First-principles data

Calculations on CN2Nb3 (space group C2/m) with PBE yield a cell volume per atom of 11.0 Å³ per atom.
Calculations on GeO8Ti3 (space group R3m) (+2.4% biaxial strain in the (0001) plane) with PET-OMAD-S (machine-learned potential) yield a cell volume per atom of 23.8 Å³ per atom.